the gas-phase dissociative electron attachment e⁻ + ZrCl3(OiPr) → ZrCl3⁻ + OiPr
functional: B2GP-PLYP-D3(BJ)//ωB97X-D3(BJ)
remark: not checked against measurements; a ground state's spin is unsure; spin-contaminated
minimum energy thermochemically required for the reaction at 0 K: 3.96 eV

electron-impact cracking of PF$_2$Br gas to PF$_2$⁺ + Br + 2e⁻
functional: r2SCAN-D4//ωB97X-D3(BJ)
remark: not checked against measurements
minimum energy thermochemically required for the reaction at 0 K: 12.05 eV

the gas-phase dissociative ionization e⁻ + ZrEtCl3 → ZrEtCl2 + Cl⁺ + 2 e⁻
functional: CCSD(T)//ωB97X-D3(BJ)
remark: not checked against measurements
minimum energy thermochemically required for the reaction at 0 K: 18.00 eV

electron-induced cleavage of a free CuCl(C$_2$H$_4$) molecule into neutral CuCl, the C$_2$H$_4$⁺ fragment ion and 2 outgoing electrons
functional: B2GP-PLYP-D3(BJ)//ωB97X-D3(BJ)
remark: not checked against measurements
minimum energy thermochemically required for the reaction at 0 K: 12.04 eV

gas-phase ion-pair formation e⁻ + GaH(NMe3) → GaH⁻ + NMe3⁺ + e⁻
functional: ωB97M-V//ωB97X-D3(BJ)
remark: not checked against measurements
minimum energy thermochemically required for the reaction at 0 K: 8.24 eV

gas-phase ion-pair dissociation e⁻ + BCl$_2$ → BCl⁺ + Cl⁻ + e⁻
functional: B2GP-PLYP-D3(BJ)//ωB97X-D3(BJ)
remark: not checked against measurements
minimum energy thermochemically required for the reaction at 0 K: 9.75 eV

gas-phase dissociative ionization e⁻ + SiH(NHMe) → SiH⁺ + NHMe + 2 e⁻
functional: r2SCAN-D4//ωB97X-D3(BJ)
remark: not checked against measurements
minimum energy thermochemically required for the reaction at 0 K: 12.32 eV

gas-phase dissociative ionization e⁻ + HfBr(NMe2) → HfBr + NMe2⁺ + 2 e⁻
functional: PBE0-D3(BJ)//ωB97X-D3(BJ)
remark: not checked against measurements; the spin-orbit correction may lower a closed shell slightly too much; a ground state's spin is unsure; the ion is taken intact, though it has a lower isomer
minimum energy thermochemically required for the reaction at 0 K: 12.78 eV

electron-induced cleavage of a free Ru(CO)$_3$ molecule into neutral Ru(CO)$_2$, the CO⁺ fragment ion and 2 outgoing electrons
functional: ωB97M-V//ωB97X-D3(BJ)
remark: not checked against measurements
minimum energy thermochemically required for the reaction at 0 K: 15.74 eV

electron-impact cracking of WOCl$_3$ gas to WOCl$_2$⁺ + Cl + 2e⁻
functional: r2SCAN-D4//ωB97X-D3(BJ)
remark: not checked against measurements
minimum energy thermochemically required for the reaction at 0 K: 12.46 eV

the gas-phase dissociative ionization e⁻ + AlH(NEt2) → Al(NEt2)⁺ + H + 2 e⁻
functional: r2SCAN-D4//ωB97X-D3(BJ)
remark: not checked against measurements
minimum energy thermochemically required for the reaction at 0 K: 9.34 eV

dissociative attachment process e + WO$_2$F → O + WOF⁻ in the gas phase
functional: PBE0-D3(BJ)//ωB97X-D3(BJ)
remark: not checked against measurements; a ground state's spin is unsure
minimum energy thermochemically required for the reaction at 0 K: 5.36 eV